Computed values

With r2SCAN+rVV10, we obtain for Cmcm TiSi2(010) on Cmc21 Si2N2O(110) (remark: this method failed a lab check: work of separation) a W_sep of 2.66 J m⁻².